BaSnGe3 [I4mm] | r²SCAN | calculated density: 6.07 g/cm3 | energy above the lowest-energy combination of other phases: 148 meV atom⁻¹ | cohesive energy: 3.64 eV atom⁻¹ | total density of states (TDOS) at E_F: 0.39 per eV per atom